Relaxed structures from a DFT study of the reaction Si2Cl6* → 2 SiCl3* on Si-terminated NiSi2(111) precovered with 5.2 CO per nm²

They can include metastable forms and reference structures, such as a clean host or a free molecule. Learned potentials proposed many of the starting structures, and made any amorphous part.

A slab (C6Ni36O6Si72), relaxed in rev-vdW-DF2 with the first 54 atoms held:
120
Lattice="11.5344 0 0 -5.7672 9.9891 0 0 0 30" pbc="T T F"
Si 0 2.22 6
Si 3.845 2.22 6
Si 7.69 2.22 6
Si -1.922 5.55 6
Si 1.922 5.55 6
Si 5.767 5.55 6
Si -3.845 8.879 6
Si 0 8.879 6
Si 3.845 8.879 6
Ni 1.922 1.11 6.785
Ni 5.767 1.11 6.785
Ni 9.612 1.11 6.785
Ni 0 4.44 6.785
Ni 3.845 4.44 6.785
Ni 7.69 4.44 6.785
Ni -1.922 7.769 6.785
Ni 1.922 7.769 6.785
Ni 5.767 7.769 6.785
Si 0 0 7.57
Si 3.845 0 7.57
Si 7.69 0 7.57
Si -1.922 3.33 7.57
Si 1.922 3.33 7.57
Si 5.767 3.33 7.57
Si -3.845 6.659 7.57
Si 0 6.659 7.57
Si 3.845 6.659 7.57
Si 1.922 1.11 9.139
Si 5.767 1.11 9.139
Si 9.612 1.11 9.139
Si 0 4.44 9.139
Si 3.845 4.44 9.139
Si 7.69 4.44 9.139
Si -1.922 7.769 9.139
Si 1.922 7.769 9.139
Si 5.767 7.769 9.139
Ni 0 0 9.924
Ni 3.845 0 9.924
Ni 7.69 0 9.924
Ni -1.922 3.33 9.924
Ni 1.922 3.33 9.924
Ni 5.767 3.33 9.924
Ni -3.845 6.659 9.924
Ni 0 6.659 9.924
Ni 3.845 6.659 9.924
Si 0 2.22 10.709
Si 3.845 2.22 10.709
Si 7.69 2.22 10.709
Si -1.922 5.55 10.709
Si 1.922 5.55 10.709
Si 5.767 5.55 10.709
Si -3.845 8.879 10.709
Si 0 8.879 10.709
Si 3.845 8.879 10.709
Si -1.907 3.318 12.278
Si 1.949 3.303 12.272
Si 5.789 3.309 12.279
Si -3.8 6.642 12.278
Si 0.037 6.661 12.284
Si 3.891 6.653 12.266
Si -5.737 9.969 12.269
Si -1.913 9.957 12.291
Si 1.935 9.973 12.281
Ni 0.012 2.206 13.04
Ni 1.971 5.537 13.015
Ni 3.874 8.864 13.035
Ni 3.869 2.187 13.06
Ni 7.698 2.2 13.069
Ni -1.865 5.544 13.073
Ni 5.803 5.547 13.062
Ni -3.837 8.842 13.105
Ni 0.011 8.878 13.118
Si 1.928 1.092 13.825
Si 9.635 1.091 13.826
Si 0.058 4.409 13.829
Si 3.885 4.409 13.801
Si 7.735 4.423 13.814
Si 1.955 7.757 13.824
Si 5.795 1.106 13.914
Si -1.905 7.752 13.912
Si 5.778 7.753 13.892
Si 3.881 2.127 15.438
Si 7.771 2.145 15.448
Si -0.004 2.163 15.424
Si -1.754 5.472 15.434
Si 2.023 5.502 15.355
Si 5.877 5.523 15.411
Si 3.954 8.842 15.397
Si -3.818 8.819 15.492
Si 0.023 8.862 15.492
Ni 9.644 1.05 16.143
Ni 1.927 1.06 16.115
Ni 0.144 4.38 16.137
Ni 3.937 4.394 16.088
Ni 7.801 4.38 16.107
Ni 1.962 7.732 16.116
Ni 5.805 1.101 16.335
Ni -1.874 7.723 16.299
Ni 5.769 7.699 16.33
Si 2.01 3.265 16.844
Si 5.856 3.34 16.815
Si -3.735 6.521 16.858
Si 3.831 6.589 16.866
Si 2.091 9.866 16.935
Si 0.009 0.021 17
Si 3.797 0.021 17.025
Si -1.822 3.285 17.002
Si 0.195 6.531 16.96
C 6.58 0.623 18.142
C -1.157 7.283 18.121
C 6.599 7.254 18.127
C 5.761 3.682 18.623
C 2.266 3.252 18.665
C 3.567 6.397 18.681
O 6.327 0.792 19.285
O -1.482 7.372 19.253
O 6.373 7.431 19.275
O 2.396 3.292 19.812
O 5.651 3.895 19.751
O 3.42 6.289 19.82
